Relaxed structures from a DFT study of a Ga dangling bond (backed by three N) near the interface of SiO2 on the polar faces of Al0.25Ga0.75N

They can include metastable forms and reference structures, such as a clean host or a free molecule. Learned potentials proposed many of the starting structures, and made any amorphous part.

A reaction's end (Al20FGa59H7N75O73Si33), relaxed in r2SCAN:
268
Lattice="11.4786 0 0 -0.4415 11.4701 0 0.8757 -0.6175 24.9292" pbc="T T T"
N 2.285 8.828 0.43
N 8.479 7.166 0.492
N 4.608 11.05 0.572
N 9.387 4.144 0.672
N 6.229 4.881 0.735
N 3.282 5.705 0.705
N 0.144 6.435 0.688
N 5.409 7.92 0.671
N 1.019 3.382 0.834
N 10.739 9.552 0.831
N 7.768 10.314 0.834
N 1.862 0.403 0.852
N 10.359 1.122 0.92
N 7.21 1.892 0.857
N 4.119 2.685 0.942
Ga 8.017 5.393 1.249
Ga 1.906 7.019 1.25
Ga 10.278 7.701 1.224
Ga 4.08 9.287 1.201
Ga 6.775 0.073 1.339
Ga 3.728 0.836 1.295
Ga 11.14 4.687 1.324
Ga 7.203 8.504 1.3
Al 1.036 10.054 1.267
Al 0.579 1.645 1.448
Ga 8.997 2.381 1.396
Ga 2.771 3.963 1.412
Al 5.006 6.162 1.363
Al 9.471 10.844 1.425
Ga 5.895 3.158 1.49
N 8.02 5.437 3.235
N 1.958 7 3.237
N 10.259 7.709 3.201
N 7.144 8.473 3.248
N 4.093 9.215 3.203
N 1.086 9.973 3.184
N 6.758 0.078 3.29
N 3.711 0.842 3.271
N 0.612 1.634 3.311
N 8.958 2.395 3.339
N 2.793 3.985 3.345
N 11.155 4.677 3.27
N 4.994 6.207 3.262
N 9.43 10.784 3.298
N 5.894 3.195 3.402
Ga 10.768 9.489 3.85
Ga 1.935 0.316 3.864
Ga 10.31 1.114 3.917
Ga 4.106 2.641 3.933
Ga 1.017 3.426 3.936
Ga 9.378 4.199 3.915
Al 6.303 4.965 3.912
Al 3.249 5.735 3.89
Ga 0.149 6.469 3.858
Ga 8.5 7.211 3.883
Al 5.407 7.976 3.853
Al 2.368 8.749 3.861
Ga 7.645 10.263 3.902
Ga 4.556 11.008 3.905
Ga 7.194 1.863 3.958
N 1.923 0.326 5.811
N 6.309 4.961 5.808
N 3.221 5.74 5.789
N 0.169 6.435 5.83
N 8.508 7.233 5.838
N 5.397 8.014 5.764
N 2.391 8.725 5.781
N 10.759 9.498 5.798
N 10.302 1.103 5.851
N 7.175 1.827 5.895
N 4.098 2.636 5.874
N 0.98 3.433 5.868
N 9.428 4.203 5.864
N 7.604 10.298 5.858
N 4.58 10.994 5.873
Ga 8.965 2.387 6.446
Ga 2.768 3.95 6.449
Al 11.169 4.685 6.446
Al 1.915 6.969 6.393
Ga 10.292 7.725 6.446
Al 4.12 9.238 6.44
Ga 1.048 10.01 6.435
Ga 9.413 10.769 6.426
Al 6.747 0.074 6.469
Ga 3.683 0.828 6.468
Ga 0.601 1.61 6.456
Ga 5.88 3.175 6.48
Ga 8.062 5.449 6.505
Ga 4.991 6.234 6.496
Ga 7.156 8.495 6.479
N 11.17 4.651 8.335
N 1.919 6.942 8.275
N 6.742 0.093 8.366
N 3.654 0.869 8.43
N 0.632 1.56 8.403
N 8.961 2.375 8.369
N 5.847 3.213 8.438
N 2.798 3.906 8.385
N 10.269 7.747 8.398
N 7.115 8.468 8.446
N 4.155 9.209 8.352
N 1.056 10.066 8.396
N 9.416 10.76 8.362
N 8.017 5.426 8.464
N 5.043 6.231 8.485
Al 4.1 2.664 8.938
Ga 0.147 6.452 8.933
Ga 2.357 8.71 8.936
Al 1.931 0.336 9.015
Ga 10.291 1.089 8.96
Ga 7.189 1.894 9.013
Ga 1.026 3.372 9.018
Ga 9.401 4.154 9.008
Ga 3.241 5.69 9.046
Ga 10.762 9.533 9.022
Ga 7.639 10.269 8.987
Ga 4.544 11.012 9.006
Al 6.296 4.939 9.128
Ga 8.492 7.227 9.071
Al 5.401 7.991 9.139
N 4.075 2.692 10.788
N 0.159 6.454 10.847
N 2.339 8.647 10.847
N 10.284 1.102 10.867
N 9.418 4.091 10.943
N 7.671 10.278 10.906
N 1.947 0.345 10.967
N 7.247 1.9 10.959
N 0.98 3.292 10.982
N 3.197 5.698 10.985
N 8.51 7.234 11.028
N 10.795 9.572 11.019
N 4.516 10.996 11.003
N 6.308 4.919 11.097
N 5.33 8.063 11.13
Ga 3.748 0.945 11.406
Ga 11.189 4.664 11.428
Ga 6.769 0.104 11.512
Al 0.534 1.515 11.542
Al 1.873 6.93 11.506
Ga 10.32 7.736 11.537
Ga 1.154 9.99 11.542
Ga 9.409 10.814 11.524
Al 9.005 2.341 11.552
Ga 5.817 3.067 11.592
Ga 2.757 3.892 11.643
Ga 8.14 5.404 11.649
Ga 7.186 8.536 11.679
Al 3.913 9.303 11.659
Ga 4.94 6.2 11.79
O 5.176 2.071 13.08
H 1.746 6.832 13.104
O 2.731 9.683 13.119
O 11.715 0.953 13.167
O 9.312 2.13 13.247
H 2.753 3.778 13.169
F 10.758 7.958 13.245
O 6.94 -0.072 13.28
O 11.421 5.191 13.301
O 8.766 5.352 13.357
H 0.642 5.914 13.361
O 7.52 8.907 13.444
O 4.982 6.081 13.627
O 9.084 11.035 13.726
Si 10.301 1.072 13.952
Si 7.498 10.402 14.029
Si 10.054 5.287 14.274
Si 5.291 2.358 14.676
Si 3.043 9.347 14.725
O 6.444 3.522 14.825
O 3.472 7.815 14.86
O 4.329 10.283 14.94
Si 4.21 6.39 15.009
O 3.804 2.777 15.172
O 10.201 3.96 15.15
O 3.02 5.29 15.267
O 10.174 6.528 15.3
O 10.663 1.453 15.485
O 5.753 1.135 15.622
O 6.928 10.479 15.552
O 1.201 3.267 15.655
Si 2.737 3.793 15.828
O 1.862 9.595 15.811
Si 5.414 11.016 15.877
Si 11.122 2.944 15.99
O 7.847 5.58 15.964
Si 7.19 4.076 16.15
O 5.161 6.498 16.361
Si 8.998 6.689 16.387
O 8.653 8.276 16.562
O 10.907 9.712 16.68
O 8.22 2.995 16.766
Si 0.965 9.436 17.164
O 6.028 4.231 17.273
O 2.996 3.815 17.402
Si 9.47 9.424 17.39
O 4.969 10.636 17.377
O 10.696 3.089 17.558
Si 5.648 5.737 17.733
O 8.578 10.753 17.672
O 9.525 6.222 17.84
O 1.062 7.973 17.912
Si 9.153 2.968 18.103
O 1.444 10.569 18.246
O 6.968 6.275 18.563
Si 3.141 4.641 18.763
O 4.417 5.647 18.764
Si 5.403 -0.394 18.93
O 8.993 1.595 18.914
O 9.879 8.929 18.883
Si 8.492 0.069 19.013
O 1.843 5.586 18.959
Si 8.478 5.78 18.997
O 4.479 0.932 19.114
O 8.659 4.166 19.094
O 6.915 0.046 19.237
Si 1.395 7.108 19.271
Si 1.694 -0.343 19.771
O 3.376 3.467 19.834
O 4.481 9.775 19.795
O 2.091 1.211 19.972
O 2.626 7.863 19.992
Si 3.575 1.886 20.087
Si 9.969 9.853 20.221
O 11.202 10.887 20.202
O 11.606 6.912 20.289
O 8.665 10.787 20.314
O 8.936 6.489 20.367
Si 3.294 9.147 20.714
O 2.172 10.309 20.818
Si 10.231 7.138 21.101
O 10.082 8.73 21.358
O 4.338 1.908 21.507
O 5.778 -0.259 22.075
O 3.652 8.675 22.235
Si 5.242 1.156 22.591
O 10.153 6.47 22.61
O 6.152 8.626 23.14
O 5.346 4.173 23.22
O 1.562 7.3 23.214
O 11.484 4.249 23.272
O 2.747 4.696 23.325
O 6.444 1.926 23.369
O 10.182 1.901 23.37
O 8.778 4.099 23.363
O 7.404 6.244 23.385
O 1.538 0.871 23.48
O 4.68 6.598 23.52
Si 2.696 8.376 23.533
Ga 6.008 10.363 23.512
O 8.194 -0.572 23.555
O 8.727 8.319 23.563
O 10.328 10.341 23.613
O 4.12 0.644 23.726
Ga 7.016 3.709 23.717
Ga 1.18 5.563 23.662
Si 8.959 6.735 23.683
O 1.989 9.854 23.658
Si 10.202 3.447 23.783
Si 4.198 5.065 23.831
Si 6.15 7.225 23.822
Ga 11.272 0.584 23.869
Si 2.705 -0.064 24.02
Si 8.854 9.848 23.991
H 1.923 2.752 24.737
H 11.558 9.026 24.739
H 8.047 1.247 24.76
H 5.09 2.112 24.858

A reaction's end (Al20FGa59H7N75O73Si33), relaxed in r2SCAN:
268
Lattice="11.4786 0 0 -0.4415 11.4701 0 0.8757 -0.6175 24.9292" pbc="T T T"
N 2.283 8.829 0.428
N 8.479 7.167 0.487
N 4.607 11.05 0.57
N 9.386 4.144 0.669
N 6.228 4.881 0.732
N 3.281 5.705 0.702
N 0.143 6.434 0.686
N 5.409 7.92 0.668
N 1.018 3.381 0.832
N 10.738 9.551 0.829
N 7.767 10.312 0.829
N 1.86 0.402 0.851
N 10.358 1.122 0.918
N 7.209 1.891 0.855
N 4.117 2.685 0.941
Ga 8.016 5.394 1.245
Ga 1.905 7.019 1.248
Ga 10.278 7.7 1.221
Ga 4.079 9.286 1.199
Ga 6.775 0.072 1.337
Ga 3.726 0.835 1.294
Ga 11.138 4.687 1.323
Ga 7.203 8.504 1.298
Al 1.035 10.053 1.267
Al 0.578 1.644 1.448
Ga 8.996 2.381 1.394
Ga 2.769 3.963 1.411
Al 5.005 6.162 1.36
Al 9.469 10.843 1.422
Ga 5.894 3.158 1.487
N 8.018 5.436 3.232
N 1.956 7 3.235
N 10.257 7.709 3.197
N 7.142 8.473 3.244
N 4.09 9.214 3.201
N 1.084 9.972 3.183
N 6.757 0.077 3.287
N 3.709 0.842 3.269
N 0.61 1.633 3.311
N 8.957 2.394 3.338
N 2.79 3.985 3.343
N 11.153 4.677 3.268
N 4.991 6.206 3.26
N 9.428 10.783 3.295
N 5.892 3.194 3.399
Ga 10.765 9.488 3.848
Ga 1.933 0.315 3.864
Ga 10.307 1.112 3.916
Ga 4.103 2.641 3.931
Ga 1.015 3.426 3.934
Ga 9.376 4.198 3.913
Al 6.301 4.964 3.909
Al 3.247 5.735 3.889
Ga 0.146 6.468 3.857
Ga 8.498 7.21 3.88
Al 5.406 7.975 3.85
Al 2.365 8.748 3.86
Ga 7.644 10.262 3.901
Ga 4.555 11.008 3.902
Ga 7.191 1.862 3.955
N 1.919 0.325 5.811
N 6.305 4.96 5.804
N 3.216 5.74 5.789
N 0.166 6.435 5.828
N 8.504 7.232 5.834
N 5.395 8.013 5.761
N 2.387 8.725 5.782
N 10.755 9.496 5.796
N 10.299 1.099 5.85
N 7.172 1.826 5.891
N 4.095 2.635 5.872
N 0.977 3.433 5.867
N 9.425 4.202 5.862
N 7.604 10.296 5.858
N 4.579 10.994 5.87
Ga 8.962 2.385 6.442
Ga 2.766 3.949 6.447
Al 11.166 4.686 6.445
Al 1.909 6.968 6.394
Ga 10.287 7.724 6.444
Al 4.119 9.238 6.435
Ga 1.04 10.009 6.436
Ga 9.412 10.765 6.431
Al 6.746 0.073 6.467
Ga 3.682 0.828 6.465
Ga 0.597 1.61 6.452
Ga 5.877 3.174 6.478
Ga 8.059 5.449 6.502
Ga 4.988 6.234 6.493
Ga 7.154 8.492 6.479
N 11.166 4.653 8.334
N 1.91 6.942 8.278
N 4.155 9.209 8.347
N 6.741 0.092 8.364
N 3.651 0.869 8.428
N 0.626 1.561 8.398
N 8.958 2.371 8.364
N 5.843 3.21 8.435
N 2.796 3.905 8.384
N 10.26 7.745 8.393
N 7.113 8.466 8.444
N 1.045 10.064 8.399
N 9.417 10.752 8.369
N 8.012 5.424 8.458
N 5.037 6.231 8.482
Al 4.097 2.664 8.938
Ga 0.13 6.457 8.943
Ga 2.358 8.714 8.92
Al 1.926 0.338 9.003
Ga 10.287 1.085 8.957
Ga 7.187 1.893 9.012
Ga 1.021 3.373 9.012
Ga 9.394 4.152 8.999
Ga 3.237 5.689 9.041
Ga 10.753 9.513 9.044
Ga 7.636 10.265 8.986
Ga 4.544 11.011 9.002
Al 6.291 4.937 9.122
Ga 8.492 7.224 9.081
Al 5.4 7.989 9.136
N 4.07 2.692 10.79
N 2.341 8.656 10.833
N 10.28 1.1 10.865
N 9.411 4.09 10.931
N 0.144 6.462 10.854
N 7.668 10.276 10.906
N 1.944 0.35 10.954
N 7.246 1.901 10.958
N 0.976 3.291 10.976
N 3.186 5.705 10.988
N 8.5 7.225 11.024
N 4.515 10.996 10.999
N 6.294 4.915 11.087
N 5.326 8.062 11.127
N 10.791 9.548 11.051
Ga 3.745 0.941 11.391
Ga 11.18 4.665 11.408
Al 1.861 6.942 11.44
Ga 6.769 0.104 11.509
Al 0.53 1.515 11.537
Ga 1.149 9.999 11.5
Ga 9.408 10.81 11.516
Al 9.004 2.344 11.552
Ga 5.815 3.068 11.593
Ga 2.749 3.892 11.642
Ga 8.125 5.401 11.635
Ga 10.299 7.715 11.698
Ga 7.188 8.528 11.675
Al 3.916 9.301 11.659
Ga 4.937 6.202 11.787
O 5.188 2.086 13.087
F 1.676 6.91 13.134
O 2.764 9.655 13.119
O 11.722 0.943 13.16
O 9.332 2.14 13.247
H 2.737 3.793 13.169
H 10.435 7.789 13.221
O 6.944 -0.059 13.278
O 11.357 5.138 13.295
O 8.696 5.251 13.361
H 0.593 5.82 13.429
O 7.518 8.915 13.443
O 4.979 6.08 13.623
O 9.086 11.038 13.736
Si 10.312 1.072 13.95
Si 7.494 10.411 14.029
Si 9.99 5.238 14.266
Si 5.298 2.37 14.682
Si 3.066 9.351 14.729
O 6.447 3.533 14.843
O 3.558 7.848 14.921
O 4.305 10.347 14.949
Si 4.235 6.392 15.02
O 3.807 2.787 15.168
O 10.187 3.973 15.215
O 10.124 6.551 15.214
O 3.031 5.306 15.28
O 10.684 1.457 15.48
O 5.771 1.159 15.64
O 6.921 10.484 15.551
O 1.206 3.288 15.66
Si 2.748 3.806 15.832
O 1.854 9.578 15.791
Si 5.415 11.038 15.886
Si 11.135 2.941 16.007
O 7.86 5.564 15.974
Si 7.203 4.059 16.171
O 5.199 6.464 16.365
Si 8.999 6.692 16.368
O 8.657 8.278 16.556
O 10.91 9.704 16.677
O 8.236 2.974 16.779
Si 0.972 9.433 17.155
O 6.058 4.21 17.311
O 3.018 3.815 17.405
Si 9.473 9.422 17.392
O 4.981 10.644 17.384
O 10.72 3.058 17.577
Si 5.675 5.723 17.747
O 8.585 10.752 17.678
O 9.556 6.223 17.811
O 1.07 7.974 17.911
Si 9.173 2.955 18.114
O 1.455 10.571 18.23
O 7 6.275 18.561
Si 3.16 4.643 18.765
O 4.441 5.645 18.775
Si 5.413 -0.389 18.938
O 9.004 1.589 18.937
O 1.862 5.589 18.949
O 9.883 8.921 18.881
Si 8.501 0.064 19.025
Si 8.515 5.783 18.981
O 4.49 0.938 19.121
O 8.696 4.171 19.089
O 6.925 0.046 19.249
Si 1.412 7.108 19.267
Si 1.701 -0.343 19.756
O 3.383 3.469 19.839
O 4.49 9.779 19.8
O 2.097 1.212 19.962
O 2.645 7.862 19.986
Si 3.58 1.888 20.089
Si 9.982 9.848 20.219
O 11.206 10.89 20.18
O 8.968 6.495 20.349
O 11.631 6.906 20.292
O 8.672 10.773 20.322
Si 3.301 9.149 20.713
O 2.172 10.306 20.807
Si 10.254 7.137 21.1
O 10.113 8.73 21.356
O 4.332 1.907 21.514
O 5.779 -0.258 22.075
O 3.652 8.679 22.236
Si 5.241 1.156 22.593
O 10.158 6.469 22.608
O 6.154 8.627 23.138
O 5.348 4.176 23.216
O 1.563 7.299 23.211
O 11.485 4.247 23.27
O 2.748 4.695 23.322
O 6.443 1.926 23.37
O 10.182 1.901 23.367
O 8.778 4.099 23.359
O 7.406 6.246 23.381
O 1.538 0.872 23.478
O 4.68 6.598 23.517
Si 2.694 8.377 23.532
Ga 6.008 10.362 23.512
O 8.194 -0.571 23.552
O 8.732 8.321 23.552
O 10.329 10.344 23.61
O 4.121 0.64 23.728
Ga 7.017 3.71 23.715
Ga 1.181 5.562 23.66
Si 8.962 6.738 23.678
O 1.985 9.854 23.655
Si 10.201 3.447 23.78
Si 4.199 5.066 23.828
Si 6.151 7.226 23.819
Ga 11.273 0.586 23.868
Si 2.703 -0.065 24.02
Si 8.855 9.85 23.987
H 1.921 2.75 24.736
H 11.558 9.027 24.737
H 8.047 1.246 24.758
H 5.088 2.113 24.857

A reaction's end (Al20FGa59H7N75O73Si33), relaxed in r2SCAN:
268
Lattice="11.4786 0 0 -0.4415 11.4701 0 0.8757 -0.6175 24.9292" pbc="T T T"
N 2.271 8.84 0.442
N 8.471 7.177 0.485
N 4.596 11.059 0.578
N 9.376 4.157 0.677
N 6.216 4.895 0.742
N 3.269 5.718 0.715
N 0.134 6.447 0.695
N 5.398 7.93 0.678
N 1.007 3.396 0.841
N 10.728 9.564 0.835
N 7.758 10.32 0.828
N 1.847 0.412 0.861
N 10.347 1.135 0.921
N 7.197 1.903 0.86
N 4.104 2.701 0.955
Ga 8.005 5.408 1.247
Ga 10.267 7.713 1.225
Ga 4.068 9.297 1.208
Ga 6.766 0.083 1.337
Ga 3.715 0.849 1.296
Ga 11.127 4.701 1.33
Ga 1.893 7.032 1.259
Ga 7.193 8.513 1.297
Al 1.023 10.066 1.278
Al 0.566 1.658 1.45
Ga 8.985 2.393 1.395
Ga 2.756 3.979 1.425
Al 4.993 6.175 1.371
Al 9.458 10.856 1.422
Ga 5.883 3.171 1.494
N 8.004 5.453 3.235
N 1.944 7.019 3.248
N 10.245 7.726 3.205
N 7.127 8.488 3.246
N 4.075 9.23 3.212
N 1.071 9.988 3.194
N 6.742 0.094 3.288
N 3.695 0.859 3.274
N 0.598 1.652 3.313
N 8.943 2.412 3.338
N 11.141 4.696 3.277
N 4.975 6.224 3.272
N 9.414 10.801 3.297
N 5.878 3.212 3.405
N 2.777 4.005 3.358
Ga 1.919 0.334 3.868
Ga 10.294 1.132 3.914
Ga 4.09 2.658 3.936
Ga 1.001 3.443 3.941
Ga 9.362 4.216 3.913
Al 6.287 4.981 3.913
Al 3.231 5.756 3.905
Ga 0.137 6.488 3.866
Ga 8.483 7.227 3.878
Al 5.391 7.994 3.858
Al 2.352 8.766 3.874
Ga 10.752 9.508 3.852
Ga 7.628 10.279 3.897
Ga 4.54 11.025 3.907
Ga 7.178 1.879 3.955
N 1.902 0.347 5.814
N 10.286 1.127 5.847
N 6.288 4.98 5.81
N 3.198 5.769 5.81
N 0.159 6.461 5.843
N 8.485 7.252 5.831
N 5.375 8.035 5.772
N 2.37 8.747 5.801
N 10.74 9.521 5.801
N 7.157 1.849 5.89
N 4.079 2.657 5.877
N 0.963 3.454 5.874
N 9.411 4.225 5.861
N 7.583 10.318 5.852
N 4.56 11.014 5.876
Ga 8.946 2.409 6.442
Al 11.151 4.708 6.443
Al 1.897 6.999 6.424
Ga 10.266 7.746 6.434
Ga 1.026 10.037 6.445
Ga 9.39 10.796 6.416
Al 6.728 0.097 6.464
Ga 3.662 0.849 6.471
Ga 0.583 1.631 6.46
Ga 5.861 3.193 6.482
Ga 2.751 3.97 6.451
Ga 8.043 5.468 6.501
Ga 4.977 6.256 6.5
Ga 7.138 8.516 6.476
Al 4.101 9.262 6.451
N 11.151 4.685 8.33
N 1.901 6.987 8.334
N 9.386 10.793 8.346
N 6.721 0.121 8.356
N 3.627 0.895 8.428
N 0.614 1.59 8.407
N 8.94 2.401 8.363
N 5.825 3.232 8.438
N 2.781 3.934 8.39
N 10.231 7.767 8.38
N 7.093 8.49 8.441
N 4.132 9.238 8.37
N 1.025 10.098 8.413
N 7.995 5.446 8.455
N 5.026 6.254 8.498
Al 4.078 2.681 8.945
Ga 0.092 6.481 8.923
Al 1.912 0.371 9.038
Ga 10.271 1.118 8.954
Ga 7.172 1.916 9.013
Ga 1.002 3.407 9.021
Ga 9.383 4.178 9.007
Ga 3.239 5.7 9.04
Ga 2.341 8.784 8.966
Ga 10.711 9.551 9.005
Ga 7.612 10.295 8.973
Ga 4.526 11.054 9.013
Al 6.282 4.953 9.129
Ga 8.464 7.242 9.068
Al 5.386 8.018 9.147
N 4.045 2.719 10.789
N 10.268 1.137 10.861
N 9.406 4.118 10.921
N 0.123 6.521 10.857
N 2.31 8.733 10.935
N 7.638 10.302 10.887
N 1.929 0.378 10.994
N 7.227 1.923 10.963
N 0.966 3.338 10.965
N 3.168 5.739 11.031
N 8.48 7.234 11.022
N 10.711 9.576 10.963
N 4.508 11.04 10.982
N 6.284 4.929 11.09
N 5.324 8.084 11.131
Al 1.849 6.98 11.224
Ga 6.75 0.126 11.512
Ga 3.751 0.976 11.48
Al 0.519 1.575 11.534
Al 8.986 2.381 11.544
Ga 11.168 4.69 11.507
Ga 9.368 10.854 11.491
Ga 5.787 3.079 11.587
Ga 10.258 7.756 11.583
Ga 1.026 10.052 11.558
Ga 2.72 3.899 11.664
Ga 8.122 5.399 11.664
Ga 7.181 8.557 11.671
Al 3.954 9.362 11.708
Ga 4.954 6.226 11.798
O 5.11 1.992 13.044
O 11.713 1.084 13.172
O 9.261 2.162 13.243
H 2.767 3.772 13.183
O 11.386 5.217 13.229
H 10.453 7.938 13.18
O 3.116 9.759 13.235
O 6.92 -0.137 13.273
H 11.19 8.759 13.327
O 8.701 5.283 13.372
O 7.618 8.91 13.424
F 0.475 9.512 13.397
O 5.022 6.034 13.618
O 9.119 11.07 13.643
Si 10.289 1.134 13.93
Si 7.559 10.409 14.005
Si 10.093 5.257 14.181
Si 5.257 2.221 14.662
O 3.267 7.613 14.713
O 6.432 3.364 14.827
Si 3.207 9.221 14.78
Si 4.191 6.308 14.977
O 3.784 2.639 15.193
O 10.216 4.016 15.202
O 3.079 5.151 15.244
O 10.11 6.582 15.154
O 4.639 9.777 15.232
O 5.646 0.921 15.524
O 10.608 1.47 15.479
O 7.115 10.533 15.559
O 1.204 3.193 15.673
Si 2.743 3.688 15.842
O 7.823 5.553 15.925
O 2.018 9.564 15.853
Si 5.56 10.877 15.95
Si 11.111 2.949 15.995
Si 7.185 4.035 16.109
O 5.133 6.528 16.321
Si 8.997 6.668 16.312
O 8.703 8.268 16.571
O 10.988 9.675 16.678
O 8.208 2.973 16.776
O 6.001 4.236 17.202
Si 1.058 9.413 17.165
O 3.002 3.761 17.416
Si 9.542 9.399 17.403
O 5.212 10.661 17.494
O 10.699 3.076 17.567
Si 5.662 5.749 17.674
O 8.644 10.722 17.734
O 9.546 6.17 17.753
O 1.134 7.952 17.924
Si 9.158 2.959 18.104
O 1.524 10.554 18.244
O 6.992 6.275 18.498
O 4.444 5.652 18.718
Si 3.188 4.623 18.75
O 9.027 1.59 18.929
Si 8.504 5.777 18.936
O 9.974 8.908 18.893
Si 5.527 -0.405 19.042
O 1.896 5.565 18.976
Si 8.577 0.054 19.078
O 8.661 4.165 19.085
O 4.579 0.91 19.186
Si 1.445 7.087 19.286
O 7.02 0.029 19.425
Si 1.781 -0.341 19.759
O 3.476 3.469 19.832
O 4.564 9.734 19.841
O 2.155 1.222 19.934
O 2.656 7.86 20.029
Si 3.639 1.888 20.099
Si 10.074 9.832 20.233
O 11.302 10.866 20.21
O 8.971 6.51 20.294
O 11.647 6.866 20.288
O 8.791 10.784 20.364
Si 3.347 9.139 20.74
O 2.267 10.34 20.821
Si 10.26 7.114 21.076
O 10.169 8.704 21.366
O 4.331 1.925 21.553
O 5.762 -0.251 22.096
O 3.664 8.677 22.273
Si 5.238 1.164 22.622
O 10.129 6.443 22.583
O 6.162 8.63 23.146
O 5.334 4.172 23.236
O 1.549 7.312 23.226
O 11.479 4.256 23.282
O 2.738 4.704 23.334
O 6.443 1.929 23.397
O 10.172 1.912 23.375
O 8.767 4.106 23.371
O 7.397 6.252 23.389
O 1.532 0.885 23.488
O 4.677 6.6 23.528
O 8.742 8.328 23.543
Si 2.682 8.387 23.549
Ga 6 10.363 23.522
O 8.185 -0.564 23.557
O 10.323 10.355 23.613
Ga 7.008 3.718 23.727
Ga 1.173 5.573 23.668
Si 8.956 6.742 23.669
O 1.974 9.865 23.661
O 4.115 0.649 23.756
Si 10.193 3.458 23.788
Si 4.189 5.072 23.841
Si 6.144 7.23 23.828
Ga 11.265 0.597 23.868
Si 2.694 -0.056 24.029
Si 8.849 9.855 23.983
H 1.914 2.769 24.745
H 11.551 9.039 24.743
H 8.03 1.261 24.763
H 5.071 2.136 24.871
